DFT results

crystal  space group  system  method  remark  result
SrHfS3  P4mm  -  SevenNet-l3i5+D3(BJ) (machine-learned potential)  without LO-TO splitting  highest phonon wavenumber at q = 0 (without LO–TO splitting) 373 cm^-1
MgZn2O3  Imm2  -  mBJ  -  average electron effective mass 0.38 m0
PbZrO3  Amm2  -  PET-OMat-S (machine-learned potential)  -  minimum optical phonon frequency ω_min at the Γ point (imaginary modes negative) -66.09 cm^-1
CoWP  Pnma  under biaxial strain of +1% in the (001) plane  DFT (PBE)  -  a-axis length 5.844 Å; lattice parameter b 3.791 Å; length of lattice vector c 6.694 Å; calculated density 12.26 g/cm^3; mean nearest-neighbour distance 2.259 Å; shortest P–neighbor distance in the first coordination shell 2.201 Å
Ba4Bi3  I-43d  under biaxial strain of +1.5% in the (111) plane  DFT (r2SCAN)  -  E_strain 2.120 meV per atom; mean in-plane stress (negative in compression) 0.570 GPa
Ga6O  R-3m  -  DFT (PBE)  doubtful: it includes the strain energy of another functional's geometry  ΔEf -0.27 eV atom⁻¹
NaAuO  Cmme  -  DFT (PBEsol)  -  average volume per atom 18.4 Å3/atom
Al2B4N5Sb  P3m1  -  PBE+D3(BJ)  doubtful: the k-mesh, or the interpolation on it, may be too coarse  DOS near EF (about ±0.4 eV) 0.135 states/eV per atom